DFT results

Compound & Symmetry & Functional & Remark & Formation energy [eV/atom] & experimental value \\
\hline
ZnCu7 & Fm-3m & OFR2 & - & -0.03 & - \\
SnIn₂GeP₄ & Fmm2, orthorhombic & HSE & doubtful: it includes the strain energy of another functional's geometry & -0.05 & - \\
Ac₂Lu₄O₈IBr & I4/mmm, tetragonal & MACE-MPA-0+D3(BJ) (machine-learned potential) & - & -3.36 & - \\
CsZnIrCl₆ & P312, trigonal & HSE & doubtful: it includes the strain energy of another functional's geometry & -1.21 & - \\
La₂AsSe & C2/c, monoclinic & BEEF-vdW & - & -1.83 & - \\
V2Te & C2/m & GGA-PBEsol & - & -0.18 & - \\
Ce₂Co₂PbGeH₂ & P4mm, tetragonal & GGA-PBEsol & - & -0.45 & - \\
PtMoTe4 & C2/m & r2SCAN+rVV10 & - & -0.17 & - \\
CuPtNi₂Al₂ & Amm2, orthorhombic & r2SCAN+rVV10 & - & -0.51 & - \\
C₈H₁₈P₂O₄ & C2/m, monoclinic & r2SCAN+rVV10 & doubtful: the cell isn't fully relaxed & -0.40 & - \\
Al₃CoNi & P3m1, trigonal & MS0 & - & -0.54 & - \\
SrTl₂As₂ & R3̄m, rhombohedral & WC & - & -0.41 & - \\
CsCdAlP2 & C2/m & PET-MAD-S 1.6 (machine-learned potential) & - & -0.52 & - \\
Ca2ZnO3 & Immm & GGA-PBEsol & - & -2.44 & - \\
CdCN2 & P63/mmc & PET-OMat-S (machine-learned potential) & - & -0.01 & - \\
Ag₃AsO₄ & P4̄3n, cubic & r²SCAN & - & -0.77 & formation enthalpy -634 kJ/mol (cubic, 298 K) \\